According to DFT-r2SCAN, orthorhombic K2PtAs2 (Cmcm, orthorhombic) has a volume per atom of 28 Å³ per atom.
According to DFT-r2SCAN, the (11-20) trigonal RbPbTlBr6 surface (P312, trigonal) (slab thickness = 3.8 Å) has an ionization energy of 6.8 eV.
According to DFT-PBEsol, triclinic MgZnIn2Si2N6 (P1, triclinic) has a volume per atom of 12 Å³ per atom.
At the DFT (LDA) level, vanadium incorporated on the niobium sublattice (site 1 of 2) in monoclinic NbWS4 (Cm, monoclinic) (1 out of 6) shows a density of states within about 0.4 eV of the Fermi energy of 0.375 states/eV per atom, a total spin moment per cell of 0.000 Bohr magnetons and a maximum local spin moment of 0.000 Bohr magnetons.
At the DFT-PBEsol level, orthorhombic TiGe2O6 (C222, orthorhombic) (remark: doubtful) shows a mean NN distance of 1.747 Å and a Ge–neighbour distance averaged over the 4 closest atoms of 1.741 Å.
At the r2SCAN+rVV10 level, the (10-10) trigonal KFeMo2O8 surface (P-3m1, trigonal) (slab thickness = 9.8 Å) shows an ionization energy of 5.9 eV.
According to DFT-HSE06, a (101) film of Ag2Cu3 (about 8 Å thick, with In for the outermost Ag) has a theoretical band gap of 0.0 eV.
According to DFT-HSE06, the (10-11) rhombohedral Li2CaAg2As2 surface (R-3m, rhombohedral) (slab thickness = 7.5 Å) (remark: doubtful: it includes the strain energy of another functional's geometry) has an E_surf of 0.8 J/m².
According to DFT-HSE06, the (100) tetragonal BaRh2GaAs surface (I4mm, tetragonal) (slab thickness = 6.3 Å) (remark: doubtful: it includes the strain energy of another functional's geometry) has an E_surf of 1.2 J/m².
According to DFT (LDA), a (010)-oriented film of TiNb3Ga2 (with a thickness of about 13 Å, orientation given in the ordered crystal's own axes) has a work function Φ of 4.5 eV.
At the DFT-r2SCAN level, a neutral magnesium-on-platinum antisite defect in hexagonal Mg3Pt3Al2 (P63/mcm, hexagonal) (32-atom simulation cell) shows a density of states within about 0.4 eV of the Fermi energy of 0.309 states/eV per atom.
At the r2SCAN+D3(BJ)-ATM level, the (10-10) hexagonal Mg2IrAl3 surface (P63/mmc, hexagonal) (slab thickness = 4.5 Å) shows an E_surf of 1.2 J/m².
At the DFT-r2SCAN level, the (110) tetragonal Hg2SSe surface (I-42d, tetragonal) (slab thickness = 12.7 Å) shows an EA of 5.0 eV.
At the MS-PBEl level, the (001) monoclinic CaV2O6 surface (C2/c, monoclinic) (slab thickness = 5.6 Å) (remark: doubtful: it includes the strain energy of another functional's geometry) shows an E_surf of 0.4 J/m².
According to PET-MAD-S 1.6 (machine-learned potential), tetragonal Ga2SeS4 (I4/m, tetragonal) (remark: doubtful: the cell and its end members may not have kept one structure) has an energy relative to the composition-weighted average of Ga2Se5 and Ga2S5 in their I4/m forms of -79.07 meV/atom.
At the vdW-DF2 level, the (101) tetragonal VIr2 surface (I41/amd, tetragonal) (slab thickness = 7.4 Å) shows a work function Φ of 5.0 eV.
According to HSE12s, the (110) orthorhombic V2AuS4 surface (Imm2, orthorhombic) (slab thickness = 15.3 Å) has a density of states within about 0.2 eV of the Fermi energy of 0.202 states/eV per atom.
At the PET-OMat-S (machine-learned potential) level, monoclinic NaMg7C12 (C2/m, monoclinic) (dopants on nearby sites) shows an E(pair) − E(isolated defects) of 0.399 eV.
According to TM, the (110) tetragonal Sc2ZrPd surface (P4/mmm, tetragonal) (slab thickness = 11.6 Å) has a density of states within about 0.2 eV of the Fermi energy of 1.183 states/eV per atom.
According to MACE-MPA-0 (machine-learned potential), the (10-10) hexagonal CrRh5 surface (P-62m, hexagonal) (slab thickness = 12.0 Å) has an E_surf of 2.6 J/m².
According to GFN1-xTB (tight binding), tetragonal Ag25Ge2 (I4/mmm, tetragonal) (intermediate pair) (remark: doubtful: the run may have ended in a false, metastable or unconverged electronic or spin state) has an E(pair) − E(isolated defects) of -4.883 eV.
According to PET-MAD-S 1.6 (machine-learned potential), phosphorus incorporated on the selenium sublattice (next to 2 Ta and 1 W) in triclinic TaWS3Se (P1, triclinic) (1 out of 4) (remark: doubtful: it includes the strain energy of another functional's geometry) has an energy of substitution of 1.3 eV.
At the AM05 level, a neutral niobium vacancy in tetragonal ScSi2NbO8 (I-4, tetragonal) (48-atom simulation cell) shows a total spin moment per cell of 5 Bohr magnetons and a maximum local spin moment of 0.864 Bohr magnetons.
At the DD-RSH-CAM level, ZrPt2S3Se3 (P3m1) shows a theoretical maximum bandgap in the neighbourhood of the Fermi energy of 0.671 eV and a theoretical E_gap (HOMO-LUMO) of 0.671 eV.